Calculated properties

Within PET-MAD-S 1.6 (machine-learned potential), the (100) surface of NbRh (space group Pmma) (20.4 Å film) is found to have a surface energy of 2.23 J/m².
Within rev-vdW-DF2, a film, in (010) orientation, of NbW$_{2}$Mo (thickness ≈ 9 Å, indices referred to the ordered cell, Ta substituted for the outermost Mo) is found to have a work function of 5.04 eV.
a (110)-oriented Ca$_{2}$PtAu surface (space group P4/mmm) (9.9 Å thick) was studied in r2SCAN meta-GGA, where its surface energy equals 0.76 J/m².
a (11$\bar{2}$0)-oriented Ba$_{4}$SiGe surface (space group R$\bar{3}$m) (11.1 Å thick) was studied in HSE06 hybrid DFT, where its ionization potential equals 2.50 eV.
Within r2SCAN meta-GGA, the (311) surface of NiSi2 (space group Fm-3m) (14.6 Å film) is found to have a surface energy of 1.40 J/m².
Within GGA-PBEsol, the (101) surface of Rb2PoCl6 (space group I4/m) (6.0 Å film) is found to have an ionization potential of 6.78 eV.
A neutral Mg-on-Ru antisite in MgTaRu2 (space group Fm-3m) (32-atom cell) was studied in LAK, where its density of states within about 0.4 eV of the Fermi level equals 0.556 states/eV per atom.
The (100) surface of In2GaAlTe4 (space group I-42m) (12.4 Å film) was studied in HSE06 hybrid DFT, where its ionization potential equals 5.43 eV.
La$_{6}$AgIn$_{5}$ (space group Cmmm) was studied in GGA-PBEsol, where its energy of formation equals -0.47 eV per atom.
Within HSE06 hybrid DFT, Nb$_{2}$MoCrN$_{4}$ (space group C2/m) is found to have a density of states within about 0.4 eV of the Fermi level of 0.129 states/eV per atom and a largest spin moment on one atom of 2.535 μB.
Within SevenNet-0 (machine-learned potential), a (10$\bar{1}$0)-oriented Ba$_{2}$SrSb$_{2}$ surface (space group P$\bar{3}$m1) (9.9 Å thick) is found to have a surface energy of 0.48 J/m².
Within BEEF-vdW, BaTl$_{2}$S$_{2}$ (space group R$\bar{3}$m) is found to have a volume of 34.7 Å³ per atom.
Within GGA-PBEsol, a (010)-oriented MgPdF$_{4}$ surface (space group Cmmm) (13.3 Å thick) is found to have a work function of 6.29 eV.
A C-for-N substitution in Zr$_{3}$InN$_{2}$ (space group P6$_{3}$/mmc) (1/12 substitution) was studied in SevenNet-l3i5 (machine-learned potential), where its substitution energy equals 1.44 eV.
Within HISS, Ca$_{2}$RhPt$_{3}$Si$_{4}$ (space group C222) is found to have a density of states within about 0.4 eV of the Fermi level of 0.263 states/eV per atom.
Hf$_{2}$TiIrO$_{8}$ (space group Cmm2) was studied in GGA-PBEsol (remark: doubtful), where its volume equals 11.5 Å³ per atom.
A neutral O interstitial in Ti$_{4}$ZnN$_{2}$ (space group Cmcm) (42-atom simulation cell) was studied in HSE06 hybrid DFT, where its density of states within about 0.4 eV of the Fermi level equals 0.327 states/eV per atom.
An Ir-for-W substitution in 2H-WSe$_{2}$ (space group P6$_{3}$/mmc) (1/8 substitution) was studied in rVV10, where its substitution energy equals 2.56 eV.
Within HSE06 hybrid DFT, a film, in (010) orientation, of Al$_{2}$BAs$_{3}$ (thickness ≈ 11 Å, indices referred to the ordered cell, Sb substituted for the outermost As) is found to have a calculated band gap of 0.00 eV.
Within GGA-PBEsol, LiB$_{6}$C (space group Amm2) is found to have a bulk modulus of 202 GPa.
Within SOGGA, Sn$_{6}$PbGeSi$_{4}$ (space group C222) is found to have a volume of 28.4 Å³ per atom.
Ba$_{2}$La$_{2}$SiGe$_{3}$ (space group Cm) was studied in r2SCAN meta-GGA, where its mean distance from Si to its 2 nearest neighbours equals 2.537 Å and its mean distance from Ge to its 2 nearest neighbours equals 2.592 Å.
The (11-20) surface of VTa2NbC4 (space group R3m) (7.7 Å film) was studied in r2SCAN+SOC, where its density of states within about 0.2 eV of the Fermi level equals 0.422 states/eV per atom.
Within GGA-PBEsol, TiPd$_{7}$ (space group I4/mmm) (remark: doubtful) is found to have a density of states within about 0.4 eV of the Fermi level of 0.833 states/eV per atom.